First-principles data

We ran r²SCAN on AgLuZn (P-62m) and found that its second-order elastic constant C44 is 55.45 GPa, its Poisson's ratio (Hill) is 0.310, its polycrystalline P-wave velocity is 3.721 km/s, its isotropic aggregate VS is 1.954 km/s and its Debye temperature (elastic) is 241.9 K.
When rhombohedral C2HfZr2 (R-3m, no. 166) is calculated with PET-MAD-S 1.6 (machine-learned potential), the second-order elastic constant C44 is 60.45 GPa, the Poisson's ratio (Hill) is 0.206, the polycrystalline P-wave velocity is 5.400 km/s, the isotropic aggregate VS is 3.285 km/s and the Debye temperature (elastic) is 432.7 K.
When rhombohedral CdGaSbTe (R3m, no. 160) is calculated with GGA-PBEsol, the second-order elastic constant C44 is 18.62 GPa, the Poisson's ratio (Hill) is 0.298, the polycrystalline P-wave velocity is 3.592 km/s, the isotropic aggregate VS is 1.928 km/s and the Debye temperature (elastic) is 203.5 K.
When hexagonal AgIn2Ni3 (P6/mmm, no. 191) is calculated with MACE-MPA-0 (machine-learned potential), the second-order elastic constant C44 is 32.78 GPa, the Poisson's ratio (Hill) is 0.338, the polycrystalline P-wave velocity is 4.120 km/s, the isotropic aggregate VS is 2.039 km/s and the Debye temperature (elastic) is 263.3 K.
We ran PET-OMAD-S (machine-learned potential) on trigonal RbScSe2 (P-3m1, no. 164) and found that its second-order elastic constant C44 is 22.93 GPa, its Poisson's ratio (Hill) is 0.258, its polycrystalline P-wave velocity is 4.040 km/s, its isotropic aggregate VS is 2.306 km/s and its Debye temperature (elastic) is 254.7 K.
When LiCuAl2Te4 (I-4) is calculated with PET-MAD-S 1.6 (machine-learned potential), the second-order elastic constant C44 is 24.98 GPa, the Poisson's ratio (Hill) is 0.305, the polycrystalline P-wave velocity is 3.728 km/s, the isotropic aggregate VS is 1.976 km/s and the Debye temperature (elastic) is 215.2 K.
We ran GGA-PBEsol on LiTiPtIn (F-43m) and found that its second-order elastic constant C44 is 96.58 GPa, its Poisson's ratio (Hill) is 0.295, its polycrystalline P-wave velocity is 4.771 km/s, its isotropic aggregate VS is 2.571 km/s and its Debye temperature (elastic) is 342.6 K.
We ran PET-OMAD-S (machine-learned potential) on tetragonal ordered GaP0.8As0.2 (I-4m2, no. 119) and found that its second-order elastic constant C44 is 57.17 GPa, its Poisson's ratio (Hill) is 0.256, its theoretical Vickers hardness (Hv, empirical model) is 6.614 GPa, its polycrystalline P-wave velocity is 5.504 km/s, its isotropic aggregate VS is 3.151 km/s and its Debye temperature (elastic) is 380.2 K.
When rhombohedral Ba2Br6CsTl (R3, no. 146) is calculated with PET-OMat-S (machine-learned potential), the second-order elastic constant C44 is 6.50 GPa, the Poisson's ratio (Hill) is 0.351, the polycrystalline P-wave velocity is 2.291 km/s, the isotropic aggregate VS is 1.097 km/s and the Debye temperature (elastic) is 101.7 K.
When Zr5C (R-3m) is calculated with PET-OMAD-S (machine-learned potential), the second-order elastic constant C44 is 6.64 GPa, the Poisson's ratio (Hill) is 0.409, the polycrystalline P-wave velocity is 4.156 km/s, the isotropic aggregate VS is 1.630 km/s and the Debye temperature (elastic) is 203.7 K.
When tetragonal Ge2HfIr (P4/nmm, no. 129) is calculated with PET-OMat-S (machine-learned potential), the second-order elastic constant C44 is 62.49 GPa, the Poisson's ratio (Hill) is 0.285, the polycrystalline P-wave velocity is 4.189 km/s, the isotropic aggregate VS is 2.299 km/s and the Debye temperature (elastic) is 295.2 K.
When YZr5Al4 (P4/mmm) is calculated with PET-OMat-S (machine-learned potential), the second-order elastic constant C44 is 58.35 GPa, the Poisson's ratio (Hill) is 0.293, the polycrystalline P-wave velocity is 5.215 km/s, the isotropic aggregate VS is 2.821 km/s and the Debye temperature (elastic) is 340.8 K.
When rhombohedral GeS5Sb2Sn (R3m, no. 160) is calculated with rVV10, the second-order elastic constant C44 is 13.26 GPa and the Poisson's ratio (Hill) is 0.322.
When hexagonal AlO2Pd (P63/mmc, no. 194) is calculated with SevenNet-l3i5 (machine-learned potential), the second-order elastic constant C44 is 32.85 GPa, the Poisson's ratio (Hill) is 0.299, the polycrystalline P-wave velocity is 6.026 km/s, the isotropic aggregate VS is 3.226 km/s and the Debye temperature (elastic) is 485.4 K.
When rhombohedral Al5Ga2P4Sb3 (R3m, no. 160) is calculated with PET-OMat-S (machine-learned potential), the second-order elastic constant C44 is 29.86 GPa, the Poisson's ratio (Hill) is 0.266, the theoretical Vickers hardness (Hv, empirical model) is 5.096 GPa, the polycrystalline P-wave velocity is 5.356 km/s, the isotropic aggregate VS is 3.026 km/s and the Debye temperature (elastic) is 344.7 K.
We ran GGA-PBEsol on rhombohedral As3GaIn4P2 (R3m, no. 160) and found that its second-order elastic constant C44 is 26.64 GPa, its Poisson's ratio (Hill) is 0.291, its theoretical Vickers hardness (Hv, empirical model) is 4.478 GPa, its polycrystalline P-wave velocity is 4.393 km/s, its isotropic aggregate VS is 2.385 km/s and its Debye temperature (elastic) is 267.5 K.
We ran PET-MAD-S 1.6 (machine-learned potential) on tetragonal As5BGa4 (I-4, no. 82) and found that its second-order elastic constant C44 is 66.11 GPa, its Poisson's ratio (Hill) is 0.213, its theoretical Vickers hardness (Hv, empirical model) is 7.957 GPa, its polycrystalline P-wave velocity is 5.192 km/s, its isotropic aggregate VS is 3.134 km/s and its Debye temperature (elastic) is 376.6 K.
We ran PET-OMat-S (machine-learned potential) on tetragonal HfSiTi (P4/nmm, no. 129) and found that its second-order elastic constant C44 is 73.89 GPa and its Poisson's ratio (Hill) is 0.313.
We ran MACE-MPA-0 (machine-learned potential) on tetragonal CdOSc2Zr (P4/mmm, no. 123) and found that its second-order elastic constant C44 is 75.87 GPa, its Poisson's ratio (Hill) is 0.226, its polycrystalline P-wave velocity is 5.768 km/s, its isotropic aggregate VS is 3.430 km/s and its Debye temperature (elastic) is 433.6 K.
We ran SevenNet-l3i5 (machine-learned potential) on trigonal C2Ga2HfMo3 (P3m1, no. 156) and found that its second-order elastic constant C44 is 68.69 GPa, its Poisson's ratio (Hill) is 0.338, its polycrystalline P-wave velocity is 5.157 km/s, its isotropic aggregate VS is 2.550 km/s and its Debye temperature (elastic) is 351.6 K.
When tetragonal IrNiTiZn (I-4m2, no. 119) is calculated with SevenNet-l3i5 (machine-learned potential), the second-order elastic constant C44 is 66.16 GPa, the Poisson's ratio (Hill) is 0.397, the polycrystalline P-wave velocity is 4.715 km/s, the isotropic aggregate VS is 1.948 km/s and the Debye temperature (elastic) is 274.3 K.
When tetragonal RhVZr2 (P4/mmm, no. 123) is calculated with HSE, the second-order elastic constant C44 is 65.31 GPa.
We ran GGA-PBEsol on CsNa2LaCl6 (R3) and found that its second-order elastic constant C44 is 6.53 GPa, its Poisson's ratio (Hill) is 0.328, its polycrystalline P-wave velocity is 2.767 km/s, its isotropic aggregate VS is 1.399 km/s and its Debye temperature (elastic) is 149.8 K.
When tetragonal HfSbY (P4/nmm, no. 129) is calculated with PET-MAD-S 1.6 (machine-learned potential), the second-order elastic constant C44 is 37.89 GPa, the Poisson's ratio (Hill) is 0.293, the polycrystalline P-wave velocity is 3.839 km/s, the isotropic aggregate VS is 2.077 km/s and the Debye temperature (elastic) is 235.6 K.
When tetragonal Pt2ScSn (P4/mmm, no. 123) is calculated with HSE, the second-order elastic constant C44 is 45.71 GPa.
We ran PET-OMat-S (machine-learned potential) on tetragonal Ga2HfW5 (P-4m2, no. 115) and found that its second-order elastic constant C44 is 78.72 GPa, its Poisson's ratio (Hill) is 0.300, its polycrystalline P-wave velocity is 4.646 km/s, its isotropic aggregate VS is 2.483 km/s and its Debye temperature (elastic) is 326.0 K.
We ran SevenNet-l3i5 (machine-learned potential) on rhombohedral C2V2W (R-3m, no. 166) and found that its second-order elastic constant C44 is 61.41 GPa, its Poisson's ratio (Hill) is 0.387, its polycrystalline P-wave velocity is 5.343 km/s, its isotropic aggregate VS is 2.293 km/s and its Debye temperature (elastic) is 345.8 K.
When tetragonal CuGeSiTa (P4/nmm, no. 129) is calculated with SevenNet-l3i5 (machine-learned potential), the second-order elastic constant C44 is 77.08 GPa, the Poisson's ratio (Hill) is 0.337, the polycrystalline P-wave velocity is 5.054 km/s, the isotropic aggregate VS is 2.504 km/s and the Debye temperature (elastic) is 341.9 K.
We ran GGA-PBEsol on trigonal Cd5MgS4Te2 (P3m1, no. 156) and found that its second-order elastic constant C44 is 12.97 GPa, its Poisson's ratio (Hill) is 0.367, its polycrystalline P-wave velocity is 3.798 km/s, its isotropic aggregate VS is 1.740 km/s and its Debye temperature (elastic) is 194.0 K.
We ran PET-OMAD-S (machine-learned potential) on hexagonal ordered NbSe0.75S0.25 (P-6m2, no. 187) and found that its second-order elastic constant C44 is 112.8 GPa, its maximum phonon frequency at Γ (simulation cell) is 337.6 cm^-1, its mixing enthalpy with respect to P-6m2 NbS and P-6m2 NbSe is 1.573 meV/atom, its Poisson's ratio (Hill) is 0.308, its polycrystalline P-wave velocity is 5.532 km/s and its isotropic aggregate VS is 2.916 km/s.
When CsMgSbCl6 (P312) is calculated with PET-OMat-S (machine-learned potential), the second-order elastic constant C44 is 5.29 GPa, the Poisson's ratio (Hill) is 0.329, the polycrystalline P-wave velocity is 2.865 km/s, the isotropic aggregate VS is 1.446 km/s and the Debye temperature (elastic) is 147.4 K.
When hexagonal C2CdGeTi4 (P-6m2, no. 187) is calculated with SevenNet-l3i5 (machine-learned potential), the second-order elastic constant C44 is 48.84 GPa, the Poisson's ratio (Hill) is 0.277, the polycrystalline P-wave velocity is 5.747 km/s, the isotropic aggregate VS is 3.192 km/s and the Debye temperature (elastic) is 436.1 K.